[PBEsol] Al₃Sc (scandium trialuminide) in #221, randomly distributed F interstitials, 12.0 defects per 100 lattice sites (remark: the interstitials may not be on their most stable site; not fully relaxed): closest F···F contact = 2.23 Å, shortest F–Sc distance = 2.07 Å, shortest F–Al distance = 1.81 Å, closest Sc···Sc contact = 3.71 Å, shortest Sc–Al distance = 2.69 Å, closest Al···Al contact = 2.58 Å